Computed values

According to GGA-PBE, Ta<sub>2</sub>NbC<sub>3</sub> (No. 12) has a near-Fermi-level density of states (DOS, window half-width ≈ 0.4 eV) of 0.314 states/eV per atom. At the mBJ level, MgCd5S3Se3 (Pm) shows a calculated width of the largest electronic gap close to E<sub>F</sub> of 2.409 eV and a calculated gap between the highest occupied and lowest unoccupied levels of 2.409 eV. According to HSE06@PBE, a (110) slab of zincblende zinc(II) selenide (15.9 Å film) has a calculated lowest direct band-gap energy E<sub>dir</sub> of 2.644 eV. In experiments on bulk ZnSe (F-43m), the band gap is 2.82 eV. According to PBE+D3(BJ), a sheet of 1T-tin(IV) selenide (5 layers) has a cleavage energy of 0.38 J m⁻².